Computed values

## La2SnTe3 (space group P21/m)
r2SCAN+rVV10 results
volume: 31.7 Å³ per atom

## orthorhombic GdTa2Ge (space group No. 63)
r2SCAN results
theoretical band gap: 0.00 eV

## KH3PO4Cl (space group P3)
r2SCAN results
theoretical least direct gap: 6.44 eV

## trigonal YMg2Rh3 (space group No. 164)
r2SCAN results
formation energy: -0.63 eV per atom

## orthorhombic La2NBr3 (space group No. 72)
r2SCAN results
density: 5.30 g/cm³
cohesive energy: 4.99 eV/atom

## NaMnBr4 (space group Fdd2)
r2SCAN+U results
magnetic moment: 0.67 μB per atom

## Fe3F8·2H2O (space group C2/m)
r2SCAN+U results
remark: the magnetic order is undecided
magnetic moment: 0.24 μB per atom

## cubic perovskite AgMgF3
PBE results
volume: 12.7 Å³ per atom